Simulation summary

When monoclinic CaCdZnS3 (space group Cm, monoclinic) is calculated with PET-OMAD-S (machine-learned potential), the heat of formation is -1.09 eV/atom.

When rhombohedral NbGaCl6 (space group R-3, rhombohedral) is calculated with optB88-vdW, the average volume per atom is 26.7 Å³ per atom.

When Sn3GeSi2 (space group Imm2) is calculated with GGA-PBEsol, the shear sound speed (polycrystalline) is 2.630 km/s and the θ_D from elastic constants is 288.4 K.

We ran GGA-PBEsol on hexagonal HfVN2 (space group P-6, hexagonal) and found that its density of states within about 0.4 eV of the Fermi energy is 0.628 states/eV per atom, its Hill shear modulus is 174.7 GPa, its Hill Young's modulus E_H is 435.7 GPa, its c11 is 508.8 GPa, its c12 is 195.0 GPa and its c13 is 108.4 GPa.

When SrCu2Ga3 (space group P6/mmm) (on the lattice of SrPd2Ga3) is calculated with r²SCAN, the mean nearest-neighbour distance is 2.736 Å and the average Cu-site bond length (6 nearest neighbors) is 2.645 Å.

When monoclinic NiPSe3 (space group C2/m, monoclinic) (ε_biax = +1.2% in the (001) plane) is calculated with HSE12s (remark: not the ground state), the total magnetic moment per atom is 0.40 μ_B/atom.

When monoclinic TlZnInI2Br4 (space group C2, monoclinic) is calculated with r²SCAN, the frequency of the lowest Γ-point optical mode (negative values denote imaginary frequencies) is 30.14 1/cm, the mean electronic dielectric constant ε_∞ is 4.196 and the orientationally averaged refractive index in the long-wavelength limit is 2.049.

We ran PET-OMat-S (machine-learned potential) on hexagonal Zr4RuAlC2 (space group P-6m2, hexagonal) and found that its Hill shear modulus is 64.81 GPa, its Hill Young's modulus E_H is 167.7 GPa, its c11 is 233.7 GPa, its c12 is 92.63 GPa, its c13 is 76.23 GPa and its c33 is 261.7 GPa.

We ran PET-OMat-S (machine-learned potential) on cubic VMnFeSn (space group F-43m, cubic) and found that its K_0 is 200 GPa.

When tetragonal Ba3In2O6 (space group I4/mmm, tetragonal) is calculated with GGA-PBEsol (remark: without LO-TO splitting), the top zone-centre optical mode is 561 1/cm.

When tetragonal IrCo2AlGa2 (space group I4mm, tetragonal) is calculated with r²SCAN, the density is 10.74 g/cm^3, the mean nearest-neighbour distance is 2.484 Å, the a-axis lattice constant is 4.133 Å, the c is 17.25 Å, the Al–neighbour distance averaged over the 14 closest atoms is 2.673 Å and the Ga–neighbour distance averaged over the 14 closest atoms is 2.691 Å.

We ran PET-OMat-S (machine-learned potential) on trigonal AgAl5 (space group P-3m1, trigonal) and found that its average volume per atom is 16.6 Å³ per atom.

When cubic NaCdIrH6 (space group F-43m, cubic) is calculated with MACE-MPA-0 (machine-learned potential), the frequency of the lowest Γ-point optical mode (negative values denote imaginary frequencies) is -226.6 1/cm.

We ran PBEsol on HSE06 bands+SOC on hexagonal CdSe (-2.25% [11-20] uniaxial strain) and found that its 300 K electron mobility averaged over x, y and z is 729.8 cm²/(V s), its electron mobility along the stress direction at room temperature is 717.3 cm²/(V s), its electron mobility μ_e at room temperature averaged over directions normal to the stress axis is 736.0 cm²/(V s), its one-third of the trace of the hole mobility tensor at room temperature is 53.21 cm²/(V s), its hole mobility along the stress direction at room temperature is 92.75 cm²/(V s) and its mean hole mobility transverse to the applied stress at room temperature is 33.44 cm²/(V s). Experimentally, CdSe (P63mc) has an electron mobility of 650 cm²/(V s) (300 K, undoped). Experimentally, unstrained CdSe (P63mc) has a hole mobility of 50 cm²/(V s) (300 K).

When trigonal Hf2CoPdGe2 (space group P3m1, trigonal) is calculated with r2SCAN-L, the calculated energy band gap is 0.00 eV.

When orthorhombic Zr4N3 (space group Cmmm, orthorhombic) is calculated with GGA-PBEsol, the average volume per atom is 13.5 Å³ per atom.